Simulation summary

Compound  Symmetry  System  Theory  Remark  Result
C14 Laves phase ScTc2  -  -  DFT (r2SCAN)  -  DOS within ~0.4 eV of EF 0.850 states/eV per atom
CaSnO3  Pnma  Fe substituting for Sn, 1 in 8  DFT (r2SCAN)  doubtful  energy of substitution 1.93 eV
FeCo2Pt5Ni2  P2/m  (110) surface plane, film thickness 9.2 Å  EAM (force field)  -  surface energy 2.72 J/m^2
LaAgCu  -  (110) film, about 8 Å thick, orientation given in the ordered crystal's axes, with lutetium in place of the outermost lanthanum  DFT (r2SCAN)  -  DOS within ~0.2 eV of EF 0.624 states/eV per atom
ZrTiMoPd  F-43m  (110) surface plane, film thickness 6.8 Å  mBEEF  doubtful: it includes the strain energy of another functional's geometry  surface energy 2.08 J/m^2
MgPd2Cu  Fm-3m  -  DFT (r2SCAN)  -  cell length a 6.104 angstrom; crystal density 8.783 g/cm³; mean nearest-neighbour (NN) spacing 2.643 angstrom; closest atom–atom distance 2.643 angstrom
BaPb3  R-3m  (0001) surface plane, film thickness 14.3 Å  rev-vdW-DF2  -  work function 3.44 eV
TiNbMnRu  F-43m  (110) surface, 4.3 Å film  r2SCAN+rVV10  doubtful  surface energy 2.54 J/m^2
Ta2NbSiC4  P3m1  (11-20) surface plane, film thickness 6.6 Å  DFT (r2SCAN)  -  work function 4.06 eV
Mg5Pt2  P-1  neutral Mg vacancy (next to 5 Mg and 3 Pt), 28-atom cell  DFT (r2SCAN)  -  DOS within ~0.4 eV of EF 0.342 states/eV per atom
Zr4NiCu  I422  Hf replacing Zr, 1-in-16 replacement  DFT-PBEsol  -  DOS within ~0.4 eV of EF 1.143 states/eV per atom
Ca2ZnNBi  P4/mmm  -  DFT-PBEsol  -  incompressibility 67 GPa
Sc4Rh5In  P4/mmm  (110) surface plane, film thickness 9.1 Å  HSE12  -  computed bandgap 0.00 eV
Ta4Pt4SiGe3  Pm  -  DFT (r2SCAN)  -  avg. distance from Si to its 9 NNs 2.603 angstrom; avg. distance from Ge to its 9 NNs 2.652 angstrom
IrO2  Pa-3  N substituting for O, 1 in 16  DFT (r2SCAN)  -  DOS within ~0.4 eV of EF 0.545 states/eV per atom
Ca2CoC2N2  C2/c  -  AM05  -  DOS within ~0.4 eV of EF 0.297 states/eV per atom
Mg3Zr4  P63/m  -  r2SCAN+rVV10  -  mean atomic volume 22.5 Å3/atom
RhPt2Zn  R-3m  (10-10) surface plane, film thickness 7.9 Å  HISS  doubtful: it includes the strain energy of another functional's geometry  surface energy 1.82 J/m^2
Sr2CaZn3Sn4  P-4m2  -  r2SCAN+rVV10  -  DOS within ~0.4 eV of EF 0.241 states/eV per atom
YLu2Sc3Pd6  Immm  -  optPBE-vdW  -  E_f -0.91 eV atom⁻¹
Zn2Al3  P-3m1  (0001) surface plane, film thickness 11.5 Å  DFT-PBEsol  -  DOS within ~0.2 eV of EF 0.456 states/eV per atom
UAuSn  P63/mmc  (11-20) surface plane, film thickness 10.0 Å  DFT-PBEsol  -  mean nearest-neighbour (NN) spacing 2.867 angstrom; slab thickness between the outermost nuclei 7.810 angstrom; closest atom–atom distance 2.833 angstrom
Sr2AsCl  R-3m  (11-20) surface plane, film thickness 4.5 Å  r2SCAN+SOC  -  ionisation energy 3.64 eV
Mg2Zr2Zn  I4/mmm  (001) surface plane, film thickness 10.3 Å  DFT (LDA)  -  DOS within ~0.2 eV of EF 0.777 states/eV per atom